Simulation summary

Cu1 Ta2 (P2$_{1}$/m) was studied in r²SCAN, where its computed E$_{g}$ equals 0.00 eV.

Within HSEsol, ordered Mg$_{0.25}$Hg$_{0.75}$Te (P$\bar{4}$m2) is found to have a computed E$_{g}$ of 0.54 eV.

InSbS3 (Pmn21) was studied in HSE06+D3(BJ), where its computed E$_{g}$ equals 1.40 eV.

RuCo3Al4 (P4/mmm) was studied in vdW-DF2, where its computed E$_{g}$ equals 0.00 eV.

Within GGA-PBEsol, Mg2ZrS3O (Cm) is found to have a computed E$_{g}$ of 1.97 eV.

S5 Te1 Zn6 (Cm) (ε_[010] = -1%, uniaxial) was studied in DD-RSH-CAM, where its computed E$_{g}$ equals 2.16 eV.

Within HSE, Al3 As1 In1 P3 (P3m1) is found to have a computed E$_{g}$ of 2.13 eV.

Within r2SCAN+SOC, Zr3CuAu2Ga3Sn3 (P-1) is found to have a computed E$_{g}$ of 0.00 eV.

Within vdW-DF-cx, B1 Br3 (P6$_{3}$/m) (P = 1 GPa) is found to have a computed E$_{g}$ of 3.17 eV.

Al1 Ga1 In1 N4 Y1 (Pm) was studied in HISS, where its computed E$_{g}$ equals 3.07 eV.

Within HSE, Al2 As2 Ga1 P1 (P3m1) (P = 4 GPa) is found to have a computed E$_{g}$ of 1.86 eV.

Within DFT-LDA, Al1 As1 P1 Sc1 (R3m) (biaxial ε$_{∥}$ = +0.5%, (11$\bar{2}$0) plane) is found to have a computed E$_{g}$ of 0.82 eV.

Cd1 Ge1 Na2 S1 Se3 (Cm) was studied in DD-RSH-CAM, where its computed E$_{g}$ equals 2.89 eV.

Sr3AsSb (Pmmn) (on the lattice of Sr3AsBi) was studied in SCAN+rVV10, where its computed E$_{g}$ equals 1.15 eV.

Br1 Cs1 F6 (R$\bar{3}$m) was studied in PBEsol+D3(BJ), where its computed E$_{g}$ equals 3.48 eV.

C1 Ge1 Pb2 (P$\bar{4}$m2) was studied in DFT-LDA, where its computed E$_{g}$ equals 0.00 eV.

Within DFT-LDA, Ag2 Sb1 (C2/c) is found to have a computed E$_{g}$ of 0.00 eV.

Cl1 F1 Rb2 (R$\bar{3}$m) was studied in M06-2X, where its computed E$_{g}$ equals 8.00 eV.

Cd1 O6 P2 (P$\bar{3}$1m) was studied in DFT-LDA, where its computed E$_{g}$ equals 4.11 eV.

Cd2HgBeS4 (R3m) (in the BeHgZn2S4 lattice) was studied in DFT-LDA, where its computed E$_{g}$ equals 1.02 eV.

Ca1 I6 Rh1 Tl1 (P312) was studied in r2SCAN-L, where its computed E$_{g}$ equals 1.24 eV.

Within HSE, Al5 N2 P3 (Imm2) (using the Al$_{5}$N$_{2}$As$_{3}$ cell parameters) is found to have a computed E$_{g}$ of 0.74 eV.

Within MS-PBEl, Mg1 O6 Si1 Y2 (I4/m) (using the MgLa$_{2}$SiO$_{6}$ cell parameters) is found to have a computed E$_{g}$ of 3.92 eV.

Within DD-PBE0, Ba2IBr3 (P-4m2) is found to have a computed E$_{g}$ of 6.29 eV.